compound; symmetry; system; method; cell volume per atom [Å^3/atom]
Cd6TiO8; Fm-3m; at 2 GPa; MACE-MPA-0 (machine-learned potential); 14